Calculated properties

the reaction RhCl(CO)2* → Rh(CO)2* + Cl* on Rh(111) precovered with 6.0 Cl per nm² (1.01 nm² cell) was studied in harmonic transition-state theory on RPBE//rev-vdW-DF2 (remark: an adsorbed state may be short-lived; no saddle, and the path may rise further; may be too fast, as any rise to the separated fragments isn't counted), where its log10 of the forward rate constant in s⁻¹ (200 °C) equals -9.1, its log10 of the forward rate constant in s⁻¹ (300 °C) equals -5.3 and its log10 of the forward rate constant in s⁻¹ (400 °C) equals -2.6.